Simulation summary

We ran r²SCAN molecular dynamics on one impact of a neutral 50 eV Ar atom on m-HfO2(-111) fluorinated to 18.3 F atoms/nm² (75° off-normal incidence, trajectory 1.62 Å from F sitting 0.6 Å above the top and 1.93 Å from F sitting 1.8 Å above the top, 0 K substrate, depths referenced to the uppermost host atom, positive downward, negative above it) (remark: one trajectory, not a mean) and found that its depth of the projectile (at 0.8 fs) is -3.94 Å, its depth of the projectile (at 5 fs) is -3.77 Å, its depth of the projectile (at 9.2 fs) is -3.60 Å, its depth of the projectile (at 13.4 fs) is -3.44 Å, its depth of the projectile (at 17.6 fs) is -3.27 Å and its depth of the projectile (at 21.7 fs) is -3.10 Å. We ran r²SCAN molecular dynamics on one impact of a neutral 25 eV Ar atom on Si(111) surface terminated by one H per top-layer Si, after replacement of 7.8 per nm² of the H by Cl (perpendicular incidence, path 1.72 Å from Cl lying 2.1 Å above the top and 1.72 Å from Si lying at the top itself, slab temperature 0 K, depths referenced to the highest host atom, positive downward) (remark: one trajectory, not a mean) and found that its depth of the projectile (at 1.2 fs) is -5.33 Å, its depth of the projectile (at 7.1 fs) is -4.68 Å, its depth of the projectile (at 13 fs) is -4.03 Å, its depth of the projectile (at 19.1 fs) is -3.39 Å, its depth of the projectile (at 24.3 fs) is -2.87 Å and its depth of the projectile (at 25.7 fs) is -2.75 Å. We ran r²SCAN molecular dynamics on one impact of a neutral 25 eV Ar atom on amorphous SiO2 with 2.1 OSiMe3 and 2.1 OH per nm² (incident along the normal, aimed at a point 0.1 Å from the highest Si atom, on a line that passes 1.55 Å from H 1.8 Å above the top and 1.67 Å from H 1.9 Å above the top, slab at 0 K, depths below the host's highest atom, negative above it) (remark: one trajectory, not a mean; a learned potential made the glass) and found that its depth of the projectile (at 1.2 fs) is -4.37 Å, its depth of the projectile (at 7.1 fs) is -3.72 Å, its depth of the projectile (at 13 fs) is -3.07 Å, its depth of the projectile (at 19 fs) is -2.44 Å, its depth of the projectile (at 26.7 fs) is -1.74 Å and its depth of the projectile (at 31.1 fs) is -1.45 Å.